Simulation summary

DFT-r2SCAN run on delafossite CuO₂Rh, temperature: 300 finished: largest principal value of the r2SCAN BTE lattice thermal conductivity tensor at 300 K = 75.75 W m⁻¹ K⁻¹, lattice thermal conductivity along the least conductive direction at 300 K (BTE, r2SCAN) = 71.70 W m⁻¹ K⁻¹, ratio of maximum to minimum directional lattice thermal conductivity at 300 K from the Boltzmann transport equation with the r2SCAN functional = 1.06, κL (avg., isotopically pure, 300 K, r2SCAN-BTE) = 76.47 W m⁻¹ K⁻¹, r2SCAN BTE mode-averaged phonon linewidth normalized by frequency at 300 K = 0.6 %, wave-like tunneling fraction of the lattice thermal conductivity at 300 K from the Boltzmann transport equation with r2SCAN = 0.0 %
DFT-PBEsol run on Pd2SbAs [P-6m2] finished: volume per atom = 19 Å3/atom
DFT-r2SCAN run on IMoS [F4̄3m] finished: magnetic moment = 0.0 μB/atom
r2SCAN+rVV10 run on Cs2LiBiBr6 [Fm-3m] finished: ρ = 4.70 g/cm^3, E_hull (compound itself excluded from the hull) = 1 meV per atom, E_coh = 3.02 eV per atom
DFT-HSE06 run on PbBi2S4 [Imma] finished: theoretical direct band gap = 0.45 eV
r2SCAN+rVV10 run on HfReSi [P-62m] finished: magnetic moment = 0.0 μB/atom
DFT-r2SCAN run on KMoNO₂ [P4mm] finished: magnetic moment = 0.0 μB/atom
r2SCAN+rVV10 run on ordered Hg₀.₅Cd₀.₅S [Ibam] finished: volume per atom = 24 Å3/atom